Computed values

Q: What does r2SCAN give for TaNbN (P21/m)?
A: The average volume per atom is 13.6 Å³ per atom.

Q: What does MACE-MPA-0 (machine-learned potential) give for BaRhTeO₆ (P312, No. 149)?
A: The softest optical mode frequency at q = 0 (negative if unstable) is 85.24 cm-1.

Task: estimate the r2SCAN result for a neutral P vacancy (next to 3 Hf and 6 Rh) in HfRhP (P31m, No. 157) (27-atom host supercell).
Answer: mean density of states in a window of roughly ±0.4 eV centred on E_F 0.428 states/eV per atom

Task: estimate the HSE06 result for an atomically thin sheet of Mo₂SeTe₃ (P2/m, No. 10) (2L).
Answer: ionisation energy 5.41 eV

Q: What does LDA give for the (11-20) surface of RbZnP (P-6m2) (8.1 Å film) (remark: doubtful: it includes the strain energy of another functional's geometry)?
A: The surface energy γ is 0.54 J/m2.

Task: estimate the rVV10 result for an atomically thin sheet of Mo₂S₂SeTe (C2/m, No. 12) (3L) (remark: doubtful).
Answer: ionisation energy 4.72 eV

Q: What does PET-OMat-S (machine-learned potential) give for Na₂Ba₆PN (P3̄m1, No. 164)?
A: The average volume per atom is 49.1 Å³ per atom.

Task: estimate the PBEsol result for IrBiS (P2₁3, No. 198).
Answer: bulk modulus 146 GPa

Task: estimate the LDA result for a neutral Al vacancy (site 6 of 6) in Al₆BP₇ (R3m, No. 160) (56-atom host supercell) (remark: doubtful).
Answer: cell spin magnetic moment 0.962 μB

Task: estimate the r2SCAN result for InGaPAs (Cm, No. 8).
Answer: calculated largest spacing between adjacent energy levels near the Fermi level 0.541 eV and calculated energy separation between the highest filled and lowest empty states 0.541 eV

Q: What does HISS give for the (112̄0) face of InMnVF₆ (P312, No. 149) (5.5 Å thick)?
A: The E_vac − E_CBM is 2.24 eV.

Task: estimate the MVS result for Bi substituting for As (9-fold site) in HfCo6As4 (P-6m2) (1 in 12).
Answer: mean density of states in a window of roughly ±0.4 eV centred on E_F 0.655 states/eV per atom, spin polarization near E_F -22.67 %, cell spin magnetic moment 7.947 μB and largest atomic spin magnetic moment 0.759 μB